First-principles data

| Crystal | Functional | Remark | Δt (thickness added to the stack) [Å] | (E − E_crystalline oxide) per cation [eV] |
|---|---|---|---|---|
| amorphous SiO2/largely crystalline HfO2 with an oxide layer of 75% Po and 25% Ga | r2SCAN | a learned potential made the glass | 2.873 | 0.011 |
| amorphous-SiO2/mostly crystalline HfO2 interface with an oxide layer of Po and Ta in a 50:50 ratio | r2SCAN | a learned potential made the glass | 3.222 | 0.084 |